crystal & symmetry & functional & V$_{zz}$ at the La nucleus [×10²¹ V/m²] & EFG asymmetry (La) & magnitude of e²qQ/h at the La site [MHz] & highest La NQR frequency [MHz] \\
\hline
LaCeI$_{5}$ & P2$_{1}$/m, no. 11 & r2SCAN+rVV10 & -4.34 & 0.47 & 21.6 & 4.52 \\